Simulation summary

PBEsol on HSE06 geometries run on diamond cubic Si (space group Fd-3m), tin–platinum defect pair (Sn_Si–Pt_Si), charge -1, spin 1/2, about C1 symmetry, nucleus: Si with 1 Pt at 2.31 Å and 3 Si at 2.33 to 2.37 Å, 2.31 Å from the atom with the most spin (remark: not a gapped ground state in this method; sensitive to the k-mesh; rough, as it's sensitive to the k-mesh; the isotropic part lacks core polarization) finished: ²⁹Si isotropic hyperfine coupling constant = -36.7 MHz, silicon-29 dipolar hyperfine coupling constant (A∥ − A_iso)/2 = -8.19 MHz